Simulation summary

r2SCAN gives the 193Ir Mössbauer spectrum of Mn2Co2RhIrAl2 [P-4m2] a quadrupole splitting (Ir) of 0.11 mm/s, a field gradient Vzz (Ir) of 0.72 ×10²¹ V/m² and a field gradient's asymmetry (Ir) of 0.00.
r2SCAN gives Au-197 Mossbauer data on Pd6Au2Si [Amm2] a quadrupole splitting (Au) of -0.53 mm/s, a field gradient Vzz (Au) of -4.98 ×10²¹ V/m² and a field gradient's asymmetry (Au) of 0.14.